DFT results

- Ba$_{2}$Au$_{4}$In$_{3}$Sb (C222), gallium at the indium position (5-fold site), sublattice concentration 1/9: r²SCAN+rVV10 density of states within about 0.4 eV of the Fermi level 0.492 states/eV per atom
- Rh$_{4}$PdAl$_{5}$ (P4/mmm): rVV10 density of states within about 0.4 eV of the Fermi level 0.312 states/eV per atom
- ScPtGa (P$\bar{6}$2m), tungsten at the scandium position, 16.7% W doping: HSE06 density of states within about 0.4 eV of the Fermi level 0.343 states/eV per atom
- NbVS$_{5}$ (P2$_{1}$/m), tantalum at the vanadium position, sublattice concentration 1/4: PBEsol density of states within about 0.4 eV of the Fermi level 0.287 states/eV per atom, spin polarisation near the Fermi level 19.92 %, net spin moment of the cell 5.537 μB, largest spin moment on one atom 1.852 μB
- TiRuNiAl (F-43m), neutral Al-on-Ni antisite, 32-atom cell: vdW-DF-cx density of states within about 0.4 eV of the Fermi level 0.672 states/eV per atom
- Mo$_2$TiWSe$_8$ (No. 8), Sb atom occupying a Se lattice site (site 4 of 8), 1 in every 16 substituted: optB88-vdW density of states within about 0.4 eV of the Fermi level 0.356 states/eV per atom
- NiCu$_{2}$ (P$\bar{3}$m1), neutral nickel vacancy, 27 atoms/cell: r²SCAN+rVV10 density of states within about 0.4 eV of the Fermi level 0.610 states/eV per atom, spin polarisation near the Fermi level -39.52 %, largest spin moment on one atom 0.562 μB
- TaNb$_{2}$Ag$_{6}$ (R$\bar{3}$m): vdW-DF-C09 density of states within about 0.4 eV of the Fermi level 0.417 states/eV per atom
- Gd2YZn6Al6 (Fmmm): HSE06 density of states within about 0.4 eV of the Fermi level 0.226 states/eV per atom, spin polarisation near the Fermi level -6.39 %, largest spin moment on one atom 7.167 μB, energy of mixing from YZn2Al2 and GdZn2Al2 in the I4/mmm structure -0.056 meV/atom
- Pt$_{2}$In$_{3}$ (P$\bar{3}$m1), hafnium at the indium position (6-fold site), sublattice concentration 1/18: r²SCAN density of states within about 0.4 eV of the Fermi level 0.257 states/eV per atom
- MgSc$_{2}$Pt$_{2}$ (P4/mbm), neutral scandium vacancy, 30 atoms/cell: PBEsol density of states within about 0.4 eV of the Fermi level 0.677 states/eV per atom
- α-cobalt metal (P6$_{3}$/mmc), antimony on a lattice site, sublattice concentration 1/36: r²SCAN density of states within about 0.4 eV of the Fermi level 0.821 states/eV per atom, spin polarisation near the Fermi level -65.86 %, largest spin moment on one atom 1.868 μB
- V$_{3}$InC$_{2}$ (P6$_{3}$/mmc), neutral indium-on-vanadium antisite (3-fold site), 48 atoms/cell: r²SCAN density of states within about 0.4 eV of the Fermi level 0.577 states/eV per atom
- LaCuPdSb2 (P4/nmm): HISS density of states within about 0.4 eV of the Fermi level 0.311 states/eV per atom
- CaZn$_{2}$Sb$_{2}$ (Amm2), tin at the antimony position (8-fold site), sublattice concentration 1/12: v2-sregTM density of states within about 0.4 eV of the Fermi level 0.206 states/eV per atom
- Mo$_{3}$SnS$_{6}$Se$_{2}$ (P3m1): r²SCAN+rVV10 density of states within about 0.4 eV of the Fermi level 0.058 states/eV per atom
- Th3P4-type Pa$_{3}$As$_{4}$: SG4 density of states within about 0.4 eV of the Fermi level 1.463 states/eV per atom
- Ba$_{2}$CoAgN (P4/mmm), zinc at the cobalt position, sublattice concentration 1/6: vdW-DF2 density of states within about 0.4 eV of the Fermi level 0.539 states/eV per atom
- Ca4Ag2AuBi (R-3m): SOGGA density of states within about 0.4 eV of the Fermi level 0.518 states/eV per atom
- anti-CdI2-type dititanium monoxide: GFN1-xTB (tight binding) density of states within about 0.4 eV of the Fermi level 2.717 states/eV per atom
- Zr$_{4}$AlIn (Amm2): r²SCAN density of states within about 0.4 eV of the Fermi level 0.883 states/eV per atom, shear modulus (Hill average) 53.75 GPa, Young's modulus (Hill average) 137.9 GPa, energy of mixing from Zr2In and Zr2Al in the P63/mmc structure 9.570 meV/atom, Poisson's ratio (Hill average) 0.283, longitudinal speed of sound in a polycrystal 5.216 km/s
- CrB-type zirconium monosilicide: rev-vdW-DF2 density of states within about 0.4 eV of the Fermi level 0.338 states/eV per atom
- Sr$_{4}$SbP$_{2}$ (I$\bar{4}$2d): LDA density of states within about 0.4 eV of the Fermi level 0.793 states/eV per atom
- ZrCo4Pd (F-43m), Pt substituting for Co, 1 in 16: HSE06 density of states within about 0.4 eV of the Fermi level 0.359 states/eV per atom, spin polarisation near the Fermi level 7.01 %, net spin moment of the cell 27.07 μB, largest spin moment on one atom 2.169 μB